{"compound": "NiCu3", "space_group": "P4/mmm", "method": "HSE06", "mean density of states in a window of roughly ±0.2 eV centred on EF [states/eV per atom]": 0.337, "Fermi velocity averaged over the Fermi surface [10⁵ m/s]": 8.389}
{"compound": "A-Gd2O3", "system": "Na_Gd center, 25% Na doping", "method": "DD-r²SCANH", "remark": "doubtful: the k-mesh, or the interpolation on it, may be too coarse", "calculated energy gap between occupied and unoccupied states [eV]": 0.379}